At the r2SCAN+rVV10 with HSE06 band edges level, the cubic silver(111)/trigonal BaMg2As2(10-11) interface, coincidence cell 3 (remark: this method failed a lab check: a barrier's change between two metals on one substrate) shows a φ_Bn of 0.554 eV and a φ_Bp of 1.02 eV. At the r2SCAN+rVV10 with HSE06 band edges level, the tetragonal platinum manganese (001)/tetragonal copper zinc germanium selenide (001) interface (remark: this method failed a lab check: a barrier's change between two metals on one substrate) shows a φ_Bn of 0.471 eV and a φ_Bp of 0.325 eV. According to r2SCAN+rVV10 with HSE06 band edges, the cubic VTc(100)/monoclinic arsenic telluride (001) interface (remark: this method failed a lab check: a barrier's change between two metals on one substrate) has a φ_Bn of 0.148 eV and a φ_Bp of 0.518 eV. At the r2SCAN+rVV10 with HSE06 band edges level, the orthorhombic divanadium carbide (010)/cubic boron phosphide (110) interface (remark: this method failed a lab check: a barrier's change between two metals on one substrate) shows a φ_Bn of 1.52 eV and a φ_Bp of 0.427 eV. According to r2SCAN+rVV10 with HSE06 band edges, a CuAu(101)/antimony trioxide (100) (valentinite structure) stack has a φ_Bn of 1.30 eV. At the r2SCAN+rVV10 with HSE06 band edges level, Fm-3m Ca(111) on I41/amd HfSiO4(101), fit 3 (remark: this method failed a lab check: a barrier's change between two metals on one substrate) shows a φ_Bn of 2.11 eV and a φ_Bp of 5.18 eV. At the r2SCAN+rVV10 with HSE06 band edges level, single-layer arsenene in contact with copper(111) (remark: this method failed a lab check: a barrier's change between two contacts, against spectra) shows a φ_Bn of 0.694 eV and a φ_Bp of 1.41 eV. According to r2SCAN+rVV10 with HSE06 band edges, the cubic gold(110)/rhombohedral Ba3W2O9(01-12) interface (remark: this method failed a lab check: a barrier's change between two metals on one substrate) has a φ_Bn of 1.87 eV and a φ_Bp of 3.05 eV. According to r2SCAN with HSE06 band edges, a nickel antimonide/indium phosphide (100) stack (remark: this method failed a lab check: a barrier's change between two contacts on one III–V crystal; this method failed a lab check: a barrier's change between two nitrides or other such compounds on Si or Ge) has a φ_Bn of 0.349 eV and a φ_Bp of 0.988 eV. According to r2SCAN with HSE06 band edges, a palladium silicide/InAlP2(110) stack (remark: this method failed a lab check: a barrier's change between two contacts on one III–V crystal; this method failed a lab check: a barrier's change between two nitrides or other such compounds on Si or Ge) has a φ_Bn of 1.26 eV and a φ_Bp of 0.974 eV. At the r2SCAN+rVV10 with HSE06 band edges level, the orthorhombic zirconium monosilicide (111)/cubic zirconia(111) interface (remark: this method failed a lab check: a barrier's change between two metals on one substrate) shows a φ_Bn of 0.774 eV and a φ_Bp of 4.22 eV. According to r2SCAN+rVV10 with HSE06 band edges, the cubic FeNi3(110)/cubic lutetium oxide (110) interface (remark: this method failed a lab check: a barrier's change between two metals on one substrate) has a φ_Bn of 1.77 eV and a φ_Bp of 3.95 eV. At the r2SCAN+rVV10 with HSE06 band edges level, the tetragonal tantalum tetratelluride (100)/rhombohedral SrZrN2(10-14) interface (remark: this method failed a lab check: a barrier's change between two metals on one substrate) shows a φ_Bn of 0.867 eV and a φ_Bp of 0.280 eV. At the r2SCAN+rVV10 with HSE06 band edges level, the cubic niobium nitride (100)/silicon carbide (110) [F-43m] interface, coincidence cell 2 (remark: this method failed a lab check: a barrier's change between two metals on one substrate) shows a φ_Bn of 0.714 eV and a φ_Bp of 1.51 eV. According to r2SCAN+rVV10 with HSE06 band edges, the hexagonal tungsten carbide (10-10)/orthorhombic silver thiophosphate (010) interface, coincidence cell 2 (remark: this method failed a lab check: a barrier's change between two metals on one substrate) has a φ_Bn of 1.19 eV and a φ_Bp of 1.10 eV. At the r2SCAN with HSE06 band edges level, CoAl on ZnSe(110) (remark: this method failed a lab check: a barrier's change between two contacts on one III–V crystal; this method failed a lab check: a barrier's change between two nitrides or other such compounds on Si or Ge) shows a φ_Bn of 1.09 eV and a φ_Bp of 1.20 eV. According to r2SCAN+rVV10 with HSE06 band edges, the hexagonal tungsten mononitride (10-10)/cubic SiC2N4(100) interface (remark: this method failed a lab check: a barrier's change between two metals on one substrate) has a φ_Bn of 3.21 eV and a φ_Bp of 2.35 eV. According to r2SCAN+rVV10 with HSE06 band edges, a cadmium(0001)/yttrium orthovanadate (110) (zircon structure) stack has a φ_Bn of 0.303 eV. At the r2SCAN+rVV10 with HSE06 band edges level, the trigonal palladium ditelluride (0001)/rhombohedral RbPrSe2(10-14) interface (remark: this method failed a lab check: a barrier's change between two metals on one substrate; 4f levels left out) shows a φ_Bn of 1.64 eV and a φ_Bp of 0.878 eV. According to r2SCAN+rVV10 with HSE06 band edges, the tungsten(100) [Pm-3n]/monoclinic indium tantalate (010) interface (remark: this method failed a lab check: a barrier's change between two metals on one substrate) has a φ_Bn of 1.56 eV and a φ_Bp of 3.80 eV. According to r2SCAN+rVV10 with HSE06 band edges, the cubic rhodium(100)/cubic Cu3VS4(100) interface, coincidence cell 2 (remark: this method failed a lab check: a barrier's change between two metals on one substrate) has a φ_Bn of 0.760 eV and a φ_Bp of 1.24 eV. According to r2SCAN+rVV10 with HSE06 band edges, the hexagonal carbon(0001)/cubic beryllium sulfide (110) interface (remark: this method failed a lab check: a barrier's change between two metals on one substrate) has a φ_Bn of 1.35 eV and a φ_Bp of 2.72 eV. At the r2SCAN+rVV10 with HSE06 band edges level, the cubic thorium monoselenide (100)/tetragonal silver indium selenide (101) interface (remark: this method failed a lab check: a barrier's change between two metals on one substrate) shows a φ_Bn of -0.302 eV and a φ_Bp of 1.18 eV. According to r2SCAN+rVV10 with HSE06 band edges, the tetragonal tin(110)/tetragonal Si3Ge(210) [diamond structure (310)] interface (remark: this method failed a lab check: a barrier's change between two metals on one substrate) has a φ_Bn of 0.516 eV and a φ_Bp of 0.309 eV.